formula & system & method & remark & isotropic hyperfine interaction constant of the ¹⁷O nucleus [MHz] & ¹⁷O hyperfine principal value (smallest in magnitude) [MHz] & principal ¹⁷O HFCC (middle in magnitude) [MHz] & principal ¹⁷O hyperfine coupling constant of largest magnitude [MHz] \\
\hline
amorphous multicomponent oxide with In, Ga and Zn cations in a mole ratio of 2:1:2 & O atom (neighbours In at 2.08 Å (which has 4 O), Ga at 2.10 Å (4 O), Ga at 2.15 Å (5 O), In at 2.24 Å (6 O); 2.33 Å from the defect) at an O vacancy with one H 3.6 Å away (charge 0; as H on metal; the missing O was bonded to 1 In, 1 Ga and 1 Zn; the metals nearest to the vacant site are In at 1.9 Å, In at 2.0 Å, In at 2.1 Å, In at 3.3 Å and In at 3.8 Å) & LAK on r2SCAN geometries & not checked against measurements; a learned potential made the glass; this form is never the stable one in HSE06 & -32.9 & -20.8 & -21.0 & -56.9 \\
amorphous In-Ga-Zn oxide (In:Ga:Zn = 3:1:1) & O atom (neighbours In at 2.14 Å (which has 4 O), In at 2.21 Å (3 O), In at 2.23 Å (5 O), In at 2.28 Å (6 O); 3.11 Å from the defect) at an O vacancy with one H 2.2 Å away (charge 0; as H on metal; the missing O was bonded to 2 In and 1 Ga; the metals nearest to the vacant site are In at 1.7 Å, Ga at 1.9 Å, In at 2.9 Å, Zn at 3.2 Å and In at 3.4 Å) & LAK on r2SCAN geometries & not checked against measurements; a learned potential made the glass; it may ionize in a larger cell; this form is never the stable one in HSE06 & -41.5 & -36.9 & -37.3 & -50.4 \\
amorphous gallium-zinc oxide (2:1 Ga:Zn) & O atom (neighbours Ga at 1.81 Å (which has 3 O), Zn at 1.92 Å (4 O), Zn at 1.95 Å (4 O); 2.14 Å from the defect) at an O vacancy (charge +1; the missing O was bonded to 2 Ga and 1 Zn; nearest metals Ga at 1.7 Å, Ga at 1.8 Å, Zn at 2.1 Å, Zn at 3.1 Å and Ga at 3.3 Å) & LAK on r2SCAN geometries & not checked against measurements; a learned potential made the glass; this form is never the stable one in HSE06 & -68.0 & -52.4 & -52.7 & -99.1 \\
low-density a-InGaZnO₄ (ρ = 5.53 g/cm³) & O atom (neighbours In at 2.16 Å (which has 6 O), Zn at 2.21 Å (5 O), In at 2.24 Å (4 O), In at 2.25 Å (6 O); 3.24 Å from the defect) at an O vacancy holding one H (charge 0; as H on metal; the missing O was bonded to 1 In, 1 Ga and 1 Zn; nearest metals Ga at 1.7 Å, Zn at 2.2 Å, In at 2.6 Å, Zn at 3.1 Å and Zn at 3.5 Å) & DFT-r2SCAN & not checked against measurements; a learned potential made the glass; this form is never the stable one in HSE06 & -49.3 & -37.5 & -37.7 & -72.6 \\
amorphous indium-zinc oxide (1:5 In:Zn) & O atom (neighbours Zn at 1.93 Å (which has 3 O), Zn at 2.01 Å (5 O), In at 2.03 Å (4 O); 2.36 Å from the defect) at an O vacancy with one H 3.3 Å away (charge 0; as H on metal; the missing O was bonded to 4 Zn; the metals nearest to the vacant site are In at 1.8 Å, Zn at 2.0 Å, Zn at 2.1 Å, In at 2.5 Å and Zn at 3.4 Å) & LAK on r2SCAN geometries & not checked against measurements; a learned potential made the glass; it may ionize in a larger cell; this form is never the stable one in HSE06 & -19.0 & -5.1 & -5.3 & -46.5 \\
amorphous indium-zinc oxide (5:1 In:Zn) & O atom (neighbours In at 2.04 Å (which has 3 O), In at 2.07 Å (6 O), In at 2.17 Å (6 O); 4.67 Å from the defect) at an O vacancy holding one H (charge 0; as H on metal; the missing O was bonded to 4 In; nearest metals In at 1.8 Å, In at 2.4 Å, In at 2.7 Å, In at 2.7 Å and Zn at 3.4 Å) & LAK on r2SCAN geometries & not checked against measurements; a learned potential made the glass; it may ionize in a larger cell; this form is never the stable one in HSE06 & -33.0 & -21.6 & -21.8 & -55.6 \\
amorphous multicomponent oxide with In, Ga and Zn cations in a mole ratio of 4:2:3 & O atom (neighbours Ga at 1.83 Å (which has 3 O), In at 2.11 Å (6 O), In at 2.14 Å (4 O); 2.7 Å from the defect) at an O vacancy with one H 3.5 Å away (charge 0; as H on metal; the missing O was bonded to 1 In, 1 Ga and 2 Zn; the metals nearest to the vacant site are In at 1.7 Å, In at 2.2 Å, In at 2.3 Å, Zn at 2.9 Å and Ga at 3.4 Å) & LAK on r2SCAN geometries & not checked against measurements; a learned potential made the glass; this form is never the stable one in HSE06 & -35.6 & -28.1 & -28.3 & -50.3 \\
Ga₂O₃ (amorphous) & O atom (neighbours Ga at 1.89 Å (which has 4 O), Ga at 1.97 Å (4 O), Ga at 2.02 Å (4 O); 2.01 Å from the defect) at an O vacancy (charge +1; the missing O was bonded to 3 Ga; nearest metals Ga at 1.9 Å, Ga at 2.2 Å, Ga at 3.1 Å, Ga at 3.1 Å and Ga at 3.2 Å) & LAK on r2SCAN geometries & not checked against measurements; a learned potential made the glass; this form is never the stable one in HSE06 & -109 & -94.0 & -95.0 & -137 \\
amorphous gallium-zinc oxide (1:5 Ga:Zn) & O atom (neighbours Ga at 1.91 Å (which has 3 O), Zn at 1.92 Å (3 O), Zn at 2.04 Å (4 O), Zn at 2.33 Å (5 O); 3.12 Å from the defect) at an O vacancy holding one H (charge 0; as H on metal; the missing O was bonded to 1 Ga and 2 Zn; nearest metals Ga at 1.8 Å, Zn at 1.9 Å, Zn at 1.9 Å, Zn at 3.2 Å and Zn at 3.3 Å) & HSE06 on r2SCAN geometries & not checked against measurements; a learned potential made the glass; it may ionize in a larger cell; this form is never the stable one in HSE06 & -98.0 & -85.0 & -85.0 & -123 \\